DFT results

- RbMgBi (space group #129), biaxially strained by -2.25% in the (110) plane: TPSS energy relative to the unstrained structure 4.876 meV/atom, average in-plane stress (tensile positive) -0.991 GPa